Computed values

[ωB97M-V//ωB97X-D3(BJ)] gas-phase dissociative electron attachment e⁻ + triaz → (CH3)2CHNNNC(CH3)2 + H⁻, parent molecule: the neutral radical of the 1,3-diisopropyltriazenido ligand (remark: not checked against measurements): thermochemical threshold energy at 0 K = 0.69 eV
[HSE06 on r2SCAN geometries] a-InGaZnO4 obtained at a quenching rate of 270 K ps⁻¹, In atom (bonded to 6 O; 2.03 Å from the defect) at an O vacancy (charge +2; the missing O was bonded to 3 In and 1 Ga; nearest metals In at 2.0 Å, In at 2.2 Å, Ga at 2.8 Å, In at 2.8 Å and In at 3.5 Å) (remark: such values missed their lab check, which had only other elements; a learned potential made the glass; the structure isn't a minimum in HSE06; includes a lasting rearrangement of the glass): quadrupole coupling C_Q of ¹¹⁵In = -143 MHz
[PBEsol] B2 AgCd (remark: not checked against measurements; the lattice has imaginary phonons at 295 K in one or more functionals): Fermi surface area summed over both spins = 34.3 Å⁻², mean Fermi velocity = 15.5 ×10⁵ m/s, density of states at the Fermi level = 0.252 states/(eV atom)
[rev-vdW-DF2 on r2SCAN+rVV10 geometries] SiO2 in the amorphous state, one HCl molecule, at one cell's lowest site, centred 3.11 Å from the nearest atom of the undisturbed glass, closest contact H to O 1.85 Å (remark: not checked against measurements; a learned potential made the glass): solution energy (from the free gas, negative if bound) = -0.34 eV